First-principles data

scission of SiHF2* into SiHF* and F* on the (100) face of the δ phase of Ni2Si terminated by Ni (axes b < a < c) by RPBE//rev-vdW-DF2 → activation barrier from the adsorbed reactant 1.18 eV
Br-covered Rh(111) (4.0 Br atoms per nm² on the terrace), etch step *RhBr2 + *Br → RhBr3(g) (the Rh is an adatom, and takes Br from the terrace), 0.99 nm² cell by RPBE//r2SCAN+rVV10 (remark: not checked against measurements; its electronic state is in doubt; r2SCAN+rVV10's magnetism here may be an artefact; the open-shell product is less sure; the product is barely a minimum) → desorption energy of the gaseous product 2.39 eV